Computed values

compound & symmetry & system & method & magnetic moment per atom [μB/atom] \\
\hline
ErVO4 & I41/amd & - & r²SCAN & 0.5 \\
NiFe & - & (101)-cut slab, ~10 Å thick & LDA & 1.6 \\